Computed values

Q: What does PET-MAD-S 1.6 (machine-learned potential) give for Si2GeC (No. 6)?
A: The energy of mixing from SiGe and SiC in the Pm structure is 50.11 meV/atom.

Task: estimate the GGA-PBEsol result for Si8GeC7 (Pm) (remark: doubtful: it includes the strain energy of another functional's geometry).
Answer: energy of mixing from SiGe and SiC in the Pm structure 35.88 meV/atom